BaSrZr2O6 (space group #51), (2+2) SL | GGA-PBE | density 5.633 g/cm³ | mean distance to the nearest neighbour 2.262 Å | lattice constant a 5.948 Å | lattice constant b 4.202 Å | lattice constant c 11.87 Å | mean distance from Ba to its 12 nearest neighbours 2.990 Å